compound  space group  system  method  remark  substitutional energy [eV]
Ag2Ga2STe3  C2  As substituting for Te (site 1 of 2), 1 in 12  PBEsol  -  0.9
ordered Sn0.6Ge0.4  No. 8  As substitutional on Ge (next to 3 Ge and 1 Sn), site fraction 1/12  r2SCAN  -  0.2
Sc8BiSb5  No. 82  Sn substitutional on Sb (site 1 of 2), site fraction 1/10  AM05  doubtful: it includes the strain energy of another functional's geometry  0.6
Mg6Rh2Pt  No. 164  Cu substitutional on Rh, site fraction 1/8  MACE-MPA-0 (machine-learned potential)  -  1.1
orthorhombic CaGe2O5  -  Cd substitutional on Ge (5-fold site), site fraction 1/8  r2SCAN  -  5.3
CuHg2AlTe4  No. 31  Ni substitutional on Al, site fraction 1/4  r2SCAN  doubtful  1.8
LuF3  No. 221  S substitutional on F, site fraction 1/24  r2SCAN  -  5.7
beta-MgMoO4  C2/m  Se substituting for O (site 1 of 5), 1 in 32  HSE06  -  5.0
Y4CuZn2Ga  No. 166  Mg substitutional on Zn, site fraction 1/8  HSE06  -  0.6
bcc V  -  substitutional Pd dopant, site fraction 1/32  rVV10  doubtful: it includes the strain energy of another functional's geometry  -0.7
WMo3S4Te4  P-6m2  Bi substituting for S (next to 3 Mo), 1 in 16  LDA  doubtful: it includes the strain energy of another functional's geometry  2.1
CaBiO2I  No. 107  Y substitutional on Ca, site fraction 1/5  vdW-DF3-opt1  -  -0.4